DFT results

When an O vacancy with added F near the interface of amorphous Al2O3 on amorphous SiO2 (2.6 Å into the amorphous Al2O3 from interface 1) is calculated with HISS (remark: one site in one model; includes a wider rearrangement of the stack; not checked against measurements), the binding energy (positive if bound) relative to a free F atom (charge -1 before and after) is 7.34 eV and the binding energy (positive if bound) relative to a free F atom (Fermi level at the CBM of amorphous Al2O3) is 6.68 eV.